Calculated properties

Li₂NdErSe₄ (P2/m) by DFT-r2SCAN → electron mass (along b) 0.41 m_e, electron mass (at 6° from the normal to the ab plane) 0.44 m_e, electron mass (at 6° from a) 0.60 m_e
Ca₃Si₂P₄ (P2₁/c) by DFT-r2SCAN → electron mass (at 7° from the normal to the bc plane) 0.35 m_e, electron mass (at 7° from c) 0.60 m_e, electron mass (along b) 1.1 m_e
NbSeS (R3m) by r2SCAN+rVV10 → electron mass (in the ab plane) 2.2 m_e, electron mass (along c) 22 m_e
UTa₂OS₆Cl₆ (P1̄) by r2SCAN+rVV10 → electron mass (at 3° from a) 11 m_e
FrTi₂Cl₇ (P2₁/m) by r2SCAN+U+rVV10 → electron mass (along c) 9.7 m_e
skippenite (Bi₂TeSe₂) (R3̄m) by r2SCAN+rVV10 → electron mass (in the ab plane) 0.13 m_e, electron mass (along c) 0.78 m_e
PbV₂Cl₆ (P3̄1m) by r2SCAN+U+rVV10 → electron mass (in the ab plane) 1.6 m_e, electron mass (along c) 0.86 m_e
Li2CuSiO4 (I-42m) by DFT-r2SCAN → electron mass (in the ab plane) 11 m_e, electron mass (along c) 18 m_e